CuCrTeO6 (P4_2nm), pair: Cr Cu / a learned potential, in random cells that it relaxed and DFT didn't / ordering energy by a learned potential, in cells that it relaxed and DFT didn't: 9 meV per atom